Computed values

Q: What does PBE+U give for monoclinic GdLa3AsP7 [Cc]?
A: The a-axis lattice constant is 12.50 Å, the lattice constant b is 13.95 Å, the lattice parameter c is 8.836 Å and the β (conventional cell) is 134.8 degrees.

Task: estimate the HSE06@PBE result for a 2D form of In4TeSeS2 (+2% in-plane uniaxial strain perpendicular to the shortest lattice vector, other dimensions fixed).
Answer: theoretical smallest valence-to-conduction band gap at the same k-point 1.982 eV

Task: estimate the DFT (PBEsol) result for orthorhombic AlIn2GaAs2Bi2 [Pmm2].
Answer: theoretical bandgap energy 0.00 eV

Q: What does PBE+U give for orthorhombic Mn3Fe9O16 [Pmm2]?
A: The magnetization M is 0.04 Bohr magnetons per atom.